DFT results

Task: estimate the vdW-DF-cx result for Sn3Si in I-42d.
Answer: density of states within about 0.4 eV of the Fermi level 0.475 states/eV per atom and energy of mixing from Sn and Si in the I41/amd structure 85.49 meV/atom

Q: What does DFT (r2SCAN) give for the W-Au compound WAu<sub>7</sub> in Im-3m?
A: The elastic constant C11 is 168.6 GPa, the elastic constant C12 is 172.8 GPa and the elastic constant C44 is 38.91 GPa.

Q: What does HSEsol give for the V<sub>O</sub><sup>0</sup> defect (next to 2 Hg and 4 Mg) in Mg<sub>3</sub>HgO<sub>4</sub> (magnesium mercury oxide) in Cmmm (supercell of 32 atoms)?
A: The theoretical widest gap near the Fermi level is 2.465 eV and the theoretical gap between filled and empty levels is 2.465 eV.

Task: estimate the PET-MAD-S 1.6 (machine-learned potential) result for the V<sub>Ga</sub><sup>0</sup> defect in GaAlSb<sub>2</sub> (gallium aluminum antimonide) in Cm (-1% biaxial (11-20) strain, 32-atom supercell, elemental reference states).
Answer: formation energy 2.51 eV

Task: estimate the hybrid DFT (HSE06) result for the (010) surface of Na2LaLuS4 in C2/m (10.1 Å film).
Answer: electron affinity 2.29 eV

Task: estimate the DFT (PBEsol) result for the Au-Ag-In compound Au<sub>2</sub>Ag<sub>7</sub>In<sub>3</sub> in Amm2.
Answer: density of states within about 0.4 eV of the Fermi level 0.253 states/eV per atom

Task: estimate the AM05 result for Bi4SeS3I4 in Pm (remark: doubtful: it relaxed to a cell whose proportions differ from the given one's by over 8%).
Answer: formation energy -0.44 eV per atom

Q: What does DFT (PBE) give for the (11-20) facet of LuY<sub>2</sub>Ni<sub>3</sub>Sb<sub>3</sub> (lutetium yttrium nickel antimonide) in P3m1 (t<sub>film</sub> = 9.0 Å) (remark: doubtful: the gap is so narrow that the bands may be crossed or inverted)?
A: The theoretical band gap is 0.09 eV.